1. CdRbP7 [P321]: r2SCAN meta-GGA magnetic moment per atom 0.00 μB/atom
2. LiAs2F7 [Cm]: r2SCAN+rVV10 calculated bandgap 5.42 eV
3. Zr2Sc7Cl11 [Amm2]: r2SCAN meta-GGA calculated bandgap 0.00 eV
4. Sn3Sc2I8Br4 [P2]: HSE06 hybrid DFT calculated bandgap 2.72 eV
5. calcium manganite [Pnma]: PBEsol+DMFT at 600 K share of the density of states projected onto magnetic ions at the poorer edge of that gap 60 %
6. LiSr2AuP2 [Pmma]: r2SCAN+rVV10 magnetic moment per atom 0.00 μB/atom
7. lithium platinate [C2/m], nonmagnetic calculation: r2SCAN meta-GGA average volume per atom 9.3 Å3/atom
8. NaTlBi2 [P4/mmm]: r2SCAN+rVV10 magnetic moment per atom 0.00 μB/atom
9. calcium bromide iodide [Pnma]: Slack's formula on r2SCAN+rVV10's elastic constants lattice thermal conductivity at 300 K from the Slack model 0.7 W/(m·K)
10. KMnCO3F [P-6c2]: r2SCAN+U magnetic moment per atom 0.00 μB/atom
11. delafossite AgCrO2 [R-3m], start: r²SCAN: spin-polarised G0W0@r2SCAN (with PBEsol+U's spin-orbit coupling added) r2SCAN+G0W0 band gap with SOC 2.38 eV, CBM spin splitting (G0W0+SOC, r²SCAN starting point) 0.00 eV, r2SCAN+G0W0+SOC separation between the conduction band edge and the lowest unoccupied d state 0.00 eV
12. Ga2Co6Se7S2 [F222]: r2SCAN meta-GGA average volume per atom 21.4 Å3/atom